{"compound": "calcium disilicide", "space_group": "R-3m, rhombohedral", "system": "0.2 atomic percent excess calcium", "method": "r2SCAN + transition-state theory with r2SCAN vibrations", "remark": "this method missed its lab check on diffusion in compounds; a lower path may exist", "Arrhenius activation energy at 300 °C of the net-transport (not tracer) diffusivity of Si (in the basal plane) [eV]": 0.62, "log10 of the net-transport (not tracer) diffusivity of Si in cm²/s at 100 °C (in the basal plane)": -11.2, "log10 of the net-transport (not tracer) diffusivity of Si in cm²/s at 300 °C (in the basal plane)": -8.2, "log10 of the net-transport (not tracer) diffusivity of Si in cm²/s at 400 °C (in the basal plane)": -7.4, "prefactor of the net-transport (not tracer) diffusivity of Si (in the basal plane) [cm²/s]": 0.002, "activation volume of the net-transport (not tracer) diffusivity of Si (in the basal plane) [atomic volumes]": -0.10}
{"compound": "the reaction CH3NH* → CH2NH* + H* on Al/Ni-terminated NiAl(110)", "method": "RPBE//rev-vdW-DF2", "activation barrier from the adsorbed reactant [eV]": 1.24}
{"compound": "O_N in an amorphous-Al2O3 stack with TiN(001) electrodes on both sides", "system": "at interface 1 in the electrode's terminating plane, bound to 1 Al + 5 Ti, defect density 8.6×10¹³ per cm²", "method": "LAK", "remark": "one site in one model; includes a wider rearrangement of the stack; only its sign was checked against measurements", "shift of the electron barrier (positive if the effective work function rises) [eV]": -0.05}
{"compound": "isolated neutral Cl–Sb diatomic system", "system": "lowest-lying electronic state obtained", "method": "scalar-relativistic r2SCAN", "highest occupied orbital energy (0.25 Å apart) [eV]": -3.18, "highest occupied orbital energy (0.3 Å apart) [eV]": -2.98, "highest occupied orbital energy (0.35 Å apart) [eV]": -2.28, "highest occupied orbital energy (0.4 Å apart) [eV]": -1.02, "highest occupied orbital energy (0.45 Å apart) [eV]": -2.10, "highest occupied orbital energy (0.5 Å apart) [eV]": -3.16}
{"compound": "AlCl3 on m-ZrO2(-111) bearing 2.3 singly coordinated OH, 2.3 bridging OH and 2.3 molecular H2O per nm²", "system": "0.75 intact molecules per nm²", "method": "RPBE-D3//r2SCAN+rVV10", "remark": "not checked against measurements; distant slab atoms move, so it may depend on the cell's size; counts from the monomer, though the vapour can be largely dimers; a bond of the surface opens", "adsorption energy (negative if bound) [eV]": -2.68}
{"compound": "3C polytype of SiC (F-43m) with nitrogen substituting for 3.12% of the carbon at a dopant density of 1.5×10²¹ cm⁻³", "system": "neutral dopants arranged periodically, fixed undoped r2SCAN cell, without spin-orbit interaction", "method": "r2SCAN meta-GGA", "remark": "the same calculation in HSE06 missed its lab check", "theoretical change in the band gap on doping (between the host-like band edges) [eV]": 0.010}
{"compound": "amorphous In-Ga-Zn oxide (In:Ga:Zn = 5:1:3)", "system": "O atom (bonded to 1 Ga and 2 Zn; 3.32 Å from the defect) at interstitial H (charge -1; as a hydroxyl; nearest metals Zn at 2.3 Å, Zn at 2.6 Å, Zn at 2.6 Å, In at 2.7 Å and Ga at 3.0 Å)", "method": "r2SCAN meta-GGA", "remark": "such values missed their lab check; a learned potential made the glass; it may ionize in a larger cell; metals trap two of the electrons, and in HSE06 such forms are almost never as stable as charge +1", "quadrupole coupling C_Q of ¹⁷O [MHz]": -4.39, "field-gradient asymmetry η": 0.69}
{"compound": "amorphous Al2O3 surface bearing 7.2 OH groups per nm²", "system": "reaction O-H* + SiCl4 → O-SiCl3* + HCl, supercell area of 1.11 nm²", "method": "r2SCAN+rVV10", "remark": "one patch of a glass that a learned potential made; other bonds change too; the slab has a lower form", "H-Cl distance at the transition state (a bond that the reaction forms) [Å]": 1.97, "Si-O distance at the transition state (a bond that the reaction forms) [Å]": 1.69, "O-H distance at the transition state (a bond that the reaction breaks) [Å]": 1.01, "Si-Cl distance at the transition state (a bond that the reaction breaks) [Å]": 2.64, "lower bound on the transition state's imaginary frequency [cm-1]": 143, "zero-point correction to the transition-state energy (relative to the separated reactants) [eV]": 0.05}
{"compound": "amorphous 1:3:6 indium-gallium-zinc oxide", "system": "Ga atom (neighbours O at 1.92, 1.92, 1.94, 1.95 and 1.97 Å; nearest metal Ga at 2.84 Å; 4.21 Å from the defect) at an O vacancy (charge +1; the missing O was bonded to 1 Ga and 3 Zn; nearest metals Ga at 1.6 Å, Zn at 2.0 Å, Zn at 2.0 Å, Zn at 2.6 Å and Zn at 3.5 Å)", "method": "LAK on r2SCAN geometries", "remark": "not checked against measurements; a learned potential made the glass; the isotropic part lacks core polarization; this form is never the stable one in HSE06", "isotropic ⁶⁹Ga hyperfine coupling [MHz]": 43.7, "principal ⁶⁹Ga hyperfine value (smallest in size) [MHz]": 40.8, "principal ⁶⁹Ga hyperfine value (middle in size) [MHz]": 41.5, "principal ⁶⁹Ga hyperfine value (largest in size) [MHz]": 48.9}
{"compound": "BPSG (Si28B6P4O75 model, Si:B:P = 14:3:2)", "system": "reaction B-O + HF → B-F + H-O of one molecule with one B-O bond, at a representative 1.36 Å B–O bond, attacked B coordinated by 3 O, leaving O by 1 B and 1 Si, B–O–Si angle 124°", "method": "transition-state theory on r2SCAN+rVV10", "remark": "not checked against measurements; the glass is a bond-switching model; may be several orders of magnitude too high; the attacked bond doesn't fully break; no tunnelling or back reaction", "log10 of the rate constant in s⁻¹ (once the molecule is beside the bond, 25 °C)": -8.0, "log10 of the rate per bond in s⁻¹ (in equilibrium with the gas at 1 bar, 25 °C)": -8.1}
{"compound": "the gas-phase reaction W(NEtMe)5 → W(NHMe)(NEtMe)4 + C2H4", "method": "ωB97M-V//PBE0-D3(BJ)", "remark": "not checked against measurements", "activation enthalpy at 298 K (one step) [kJ/mol]": 234.9, "Gibbs energy of activation at 298 K and 1 bar (one step) [kJ/mol]": 236, "Gibbs energy of activation at 500 K and 1 bar (one step) [kJ/mol]": 237, "Gibbs energy of activation at 700 K and 1 bar (one step) [kJ/mol]": 237}
{"compound": "amorphous SiOCN with 11% H (modelled as Si40O40N18C10H14)", "system": "reaction Si-N + HCl → Si-Cl + H-N of one molecule with one Si-N bond, lowest found in a search over such bonds", "method": "rev-vdW-DF2 on r2SCAN+rVV10 geometries", "remark": "barely checked against measurements; the glass is a bond-switching model; probably about 0.2 eV too low, to judge by coupled cluster on molecules; the attacked bond doesn't fully break", "transition-state energy (relative to the free gas and the empty glass) [eV]": -0.46}
{"compound": "monoclinic P21/c ZrO2 doped with 6.25% Ti on the cation sites", "system": "epitaxially strained to the (001) plane of the polar phase at -2% biaxial strain, in its own lowest-energy orientation, single Zr30Ti2O64 SQS", "method": "r2SCAN+rVV10", "remark": "not checked against measurements", "theoretical band gap (counting any defect levels) [eV]": 3.57}
{"compound": "gas-phase ion-pair formation e⁻ + Si(iPr)F3 → SiF3⁻ + iPr⁺ + e⁻", "method": "PBE0-D3(BJ)//ωB97X-D3(BJ)", "remark": "not checked against measurements", "thermochemical threshold energy at 0 K [eV]": 8.90}
{"compound": "Σ59 (7-13)[11-2] symmetric tilt grain boundary in rock-salt TiC", "method": "RPBE", "remark": "not checked against measurements", "grain boundary energy [J/m²]": 2.102}
{"compound": "otherwise H-covered GaN(0001)", "system": "reaction OH* + H* → H2O(g) (recombinative desorption) at two neighbouring top atoms (Ga-OH and Ga-H), H on three top atoms in four, 1.05 nm² cell", "method": "HSE06-D3(BJ)//r2SCAN+rVV10", "remark": "not checked against measurements", "reaction energy (to the separated products) [eV]": 2.87, "reaction energy (to the adsorbed products, before desorption) [eV]": 1.62, "desorption energy of the gaseous product [eV]": 1.25}
{"compound": "hydrogenated amorphous silicon nitride (SiN:H) with 20% H (modelled as Si44N62H26)", "system": "reaction Si-N + HF → Si-F + H-N of one molecule with one Si-N bond, at one 1.8 Å bond picked as typical, with the attacked Si bonded to 4 N, and the leaving N to 3 Si at angles of 113° and 140° to the bond", "method": "r2SCAN+rVV10", "remark": "this method missed its lab check on reaction energies; the glass is a bond-switching model; the attacked bond doesn't fully break", "reaction energy (from the free gas and the empty glass, negative if favourable) [eV]": 0.44}
{"compound": "6-atom Ta cluster on bare θ-TaN(0001), ending in Ta", "system": "energetically preferred 3D or upright adsorption geometry", "method": "DFT (PBEsol)", "shortest Ta-Ta distance within the cluster [Å]": 2.59, "shortest distance to a surface Ta atom [Å]": 2.65, "net Bader charge on the cluster [e]": -0.46, "net Hirshfeld spin moment on the cluster [μB]": 0.0, "adhesion energy against the free cluster frozen in this shape (positive if bound) [eV]": 22.31}
{"compound": "La3Ir2", "space_group": "R-3, rhombohedral", "system": "DFT-r2SCAN optimised crystal structure", "method": "PBEsol + Boltzmann transport with a constant mean free path", "remark": "not checked against measurements; the structure isn't fully relaxed", "transverse orbital magnetoresistance Δρ/ρ (averaged over three axes, with field times mean free path at 100 T nm) [%]": 5.9, "transverse orbital magnetoresistance Δρ/ρ (averaged over three axes, with field times mean free path at 1000 T nm) [%]": 120, "longitudinal orbital magnetoresistance Δρ/ρ (averaged over three axes, with field times mean free path at 100 T nm) [%]": 3.6, "longitudinal orbital magnetoresistance Δρ/ρ (averaged over three axes, with field times mean free path at 1000 T nm) [%]": 62}
{"compound": "an isolated pair of neutral Ag atoms", "system": "lowest electronic state found, head-on collision, by centre-of-mass energy", "method": "scalar-relativistic LDA", "remark": "not checked against measurements", "distance of closest approach (at 1 eV) [Å]": 1.936, "distance of closest approach (at 3 eV) [Å]": 1.851, "distance of closest approach (at 10 eV) [Å]": 1.681, "distance of closest approach (at 30 eV) [Å]": 1.470, "distance of closest approach (at 100 eV) [Å]": 1.201, "distance of closest approach (at 300 eV) [Å]": 0.947}
{"compound": "Cu(111) (clean surface)", "system": "reaction [C4H9S]* + Ta(NMe2)5 → NMe2* + [C4H9S]Ta(NMe2)4 (Ta(NMe2)5 = pentakis(dimethylamido)tantalum) at a full inhibitor layer of butanethiol (bound by BuSH → C4H9S* + ½ H2; 6.1 per nm²), A = 1.48 nm², P = 10 Pa", "method": "transition-state theory on optB88-vdW//r2SCAN+rVV10", "remark": "not checked against measurements; a surface atom is drawn up, over an unknown barrier; an inhibitor lifts off the surface, over an unknown barrier; from a constrained structure, not a true saddle; includes a rearrangement of the surface; the top may be a constrained point on the way into the layer; with estimated vibrations", "Arrhenius activation energy of the reaction from the adsorbed state (250 °C) [eV]": 2.60, "log10 of the rate constant of the reaction from the adsorbed state in s⁻¹ (250 °C)": -11.0, "log10 of the reaction probability per collision (250 °C)": -24.6}
{"compound": "gas-phase dissociative ionization e⁻ + InCpMe → InCp + CH3⁺ + 2 e⁻", "method": "CCSD(T)//ωB97X-D3(BJ)", "remark": "not checked against measurements", "thermochemical threshold energy at 0 K [eV]": 9.95}
{"compound": "hexagonal La2O3 with a bare (0001) surface", "system": "Cl atom (in Cl3Hf; bonded to Hf, and to La of the surface) of the adsorbed product of the step HfCl4 → HfCl3* + Cl*, coverage = 0.83/nm2", "method": "PBEsol ΔSCF on r2SCAN+rVV10 geometries", "remark": "not checked against measurements; the product may have lower forms; a little less sure, as it converged slowly", "core-level Cl 2p3/2 binding-energy shift (relative to Cl bonded to Hf in gaseous HfCl4) [eV]": -2.75}
{"compound": "gas-phase ion-pair formation e⁻ + Ga(iPr) → Ga⁺ + iPr⁻ + e⁻", "method": "r2SCAN-D4//ωB97X-D3(BJ)", "remark": "not checked against measurements", "thermochemical threshold energy at 0 K [eV]": 8.60}